Computed values

crystal; space group; theory; average nearest-neighbor distance at the 5-coordinate Bi site [Å]
Bi2MgO6; C2/m; GGA-PBEsol; 2.123